Simulation summary

According to r2SCAN+rVV10 with HSE06 band edges, Pa-3 PdAs2(110) on P42/nmc HfO2(100) (remark: this method failed a lab check: a barrier's change between two metals on one substrate) has an electron barrier of 2.54 eV and a hole barrier of 3.76 eV. At the r2SCAN+rVV10 level, Fm-3m Pt(100) on P63/mmc Ti3SiC2(10-12), fit 3 shows a work of separation of 4.64 J/m², a shortest distance across of 1.98 Å and a contact potential of 1.22 eV. At the r2SCAN with HSE06 band edges level, YSi on Si(001) shows an electron barrier of 0.331 eV and a hole barrier of 0.788 eV. At the HSE06 with r2SCAN's spin-orbit shift level, a vertical YOBr/Mo0.5W0.5Te2 heterostructure of monolayers shows a theoretical lower sheet's gap of 1.29 eV and a theoretical upper sheet's gap of 5.89 eV.